DFT results

1. amorphous InGaZnO4, Zn atom (bonded to 5 O; 2.40 Å from the defect) at an O vacancy holding two H (charge +2; as one H on metal and a hydroxyl; the missing O was bonded to 1 In and 2 Ga; nearest metals Ga at 1.9 Å, Ga at 2.1 Å, In at 2.3 Å, Zn at 2.9 Å and Zn at 3.1 Å): DFT-r2SCAN (remark: not checked against measurements; a learned potential made the glass; includes a lasting rearrangement of the glass; without the cell's charged background, about 0.2 eV higher per unit of positive charge; with the core hole its sign may differ) initial-state chemical shift of the Zn 1s binding energy from its mean in the defect-free film -0.19 eV, defect-induced initial-state shift in the Zn 1s binding energy of the same atom -0.03 eV